Simulation summary

Calculations on Pb₂SnTiO₆ (space group #160) with GLLB-SC yield a hole effective mass m_h* harmonically averaged over directions of 0.980 m_e.